When a neutral Ti vacancy in HfTi3P2 (I4mm) (site 4b at 0 0.5 0.18, Ti-rich) is calculated with r²SCAN, the unrelaxed defect formation energy is 1.72 eV.
When a neutral Y vacancy defect in strontium yttrium niobate (P21/c) (μ_Y at the Y-rich limit) is calculated with r²SCAN, the unrelaxed defect formation energy is 15.53 eV and the total magnetic moment change ΔM is 1 μB.
We ran r²SCAN on a neutral Sr vacancy defect in Sr5Nb5O17 (Pnnm) (Wyckoff site 4g, x = 0.49, y = 0.09, z = 0, strontium-rich environment) and found that its unrelaxed defect formation energy is 4.73 eV and its total magnetic moment change ΔM is 0.0 μB.
We ran r²SCAN on a neutral Bi vacancy defect in Aurivillius-phase Bi2W2O9 (Pbcn) (μ_Bi at the Bi-rich limit) and found that its unrelaxed defect formation energy is 9.00 eV and its total magnetic moment change ΔM is 1 μB.